Calculations on ordered W0.25Mo0.75P1.5Sb0.5 in No. 8 with r²SCAN+rVV10 (remark: doubtful: it includes the strain energy of another functional's geometry) yield an energy of formation of -0.32 eV/atom.
With PET-OMat-S (machine-learned potential), we obtain for ordered Cs2Zn0.5Cd0.5SbH in No. 6 an energy of formation of -0.34 eV/atom.
With r²SCAN, we obtain for NiPdAuZn3 in No. 139 an energy of formation of -0.34 eV/atom.
Calculations on CaLa5Au6 in No. 71 with r²SCAN-L (remark: doubtful: it includes the strain energy of another functional's geometry) yield an energy of formation of -0.80 eV/atom.
Calculations on MnPdCo6 in No. 187 with optB86b-vdW (remark: doubtful: it includes the strain energy of another functional's geometry) yield an energy of formation of 0.11 eV/atom.
Calculations on ordered Ga0.75Al0.25BN2 in No. 6 with PBEsol+D3(BJ) (remark: doubtful: it includes the strain energy of another functional's geometry) yield an energy of formation of -0.70 eV/atom.
Calculations on CoSnO3 in R-3 with PBEsol yield an energy of formation of -1.22 eV/atom.
With r²SCAN, we obtain for Au8AgIn2 in No. 71 an energy of formation of -0.12 eV/atom.
Calculations on Ta3Mn in No. 123 with HSE06 (remark: doubtful: it includes the strain energy of another functional's geometry) yield an energy of formation of 0.23 eV/atom.
With LDA, we obtain for CaLa2Te3 in No. 164 (remark: doubtful: it includes the strain energy of another functional's geometry) an energy of formation of -1.64 eV/atom.
Experiment gives PuBi (Fm-3m) a formation enthalpy of -117 kJ/mol (298 K). Calculations on plutonium monobismuthide in No. 225 with PBEsol (remark: not the ground state; doubtful) yield an energy of formation of -0.45 eV/atom.
With SevenNet-0 (machine-learned potential), we obtain for Ti4SiC2Sb in No. 187 an energy of formation of -0.80 eV/atom.
Calculations on Mn3CrAl4B4 in Cm with r²SCAN (remark: doubtful: it includes the strain energy of another functional's geometry) yield an energy of formation of -0.26 eV/atom.
With HSE06, we obtain for V2AgGa in No. 11 an energy of formation of -0.04 eV/atom.
Calculations on Cd2HgZn3S6 in No. 6 with r²SCAN+D3(BJ) (remark: doubtful: it includes the strain energy of another functional's geometry) yield an energy of formation of -0.82 eV/atom.
Calculations on TaMo3SeS5Te2 in No. 8 with r²SCAN (remark: doubtful: it includes the strain energy of another functional's geometry) yield an energy of formation of -0.81 eV/atom.
With PBEsol, we obtain for TaTi4WRu6 in No. 44 an energy of formation of -0.50 eV/atom.
Calculations on AuCu4 in No. 71 with HSE06 (remark: doubtful: it includes the strain energy of another functional's geometry) yield an energy of formation of -0.02 eV/atom.
With PBEsol, we obtain for AgCu2Al2 in P4/mbm an energy of formation of -0.11 eV/atom.
With r²SCAN, we obtain for ThCr2Si2-type HoFe2Si2 (remark: doubtful: it relaxed to a cell whose proportions differ from the given one's by over 8%) an energy of formation of -0.62 eV/atom.
With HSE06, we obtain for Ti2CoGa in No. 123 (remark: doubtful: it includes the strain energy of another functional's geometry) an energy of formation of -0.25 eV/atom.
With r²SCAN, we obtain for Ta4Ir5 in I4/mmm (remark: doubtful: the cell's symmetry or starting geometry may have kept it from a lower structure) an energy of formation of -0.64 eV/atom.
Calculations on Sr2ZnPAs in No. 36 with r²SCAN yield an energy of formation of -1.14 eV/atom.
Calculations on Mg3RuPd2In2Ge in No. 38 with SOGGA yield an energy of formation of -0.39 eV/atom.